Computed values

crystal, functional, remark, result
a-Ge₄₁S₂₄Sb₇Se₂₈, r2SCAN+rVV10, a learned potential made the glass; this method failed its lab check; its conductivities tend to be low, Allen-Feldman thermal conductivity (100 K) 0.173 W/(m K); Allen-Feldman thermal conductivity (150 K) 0.188 W/(m K); Allen-Feldman thermal conductivity (200 K) 0.194 W/(m K); Allen-Feldman thermal conductivity (250 K) 0.198 W/(m K); Allen-Feldman thermal conductivity (400 K) 0.202 W/(m K); Allen-Feldman thermal conductivity (500 K) 0.203 W/(m K)
a-As₄₃Se₅₇, a learned potential, -, density 4.243 g/cm³; number density 33.086 atoms/nm³; mean coordination 2.439